Simulation summary

a free-standing (101) film of 8 cation layers cut from polar orthorhombic (Pca21) Hf0.5Zr0.5O2, polar axis c, Hf and Zr in alternate planes, with 3 × (O replaced by 2 F) on each face per 37 Å² cell
functional: r2SCAN+rVV10
remark: not checked against measurements
average cation Bader charge in cation layer 7 (counted from the positive polar surface): 2.70 e
average cation Bader charge in cation layer 8 (counted from the positive polar surface): 2.74 e